{"compound": "intermetallic CaYRu₂In₄", "space_group": "Amm2", "method": "DFT-r2SCAN", "N(EF) [per eV per atom]": 0.42}
{"compound": "intermetallic Sc₅Rh₆Al", "space_group": "Immm", "method": "DFT-r2SCAN", "N(EF) [per eV per atom]": 0.21}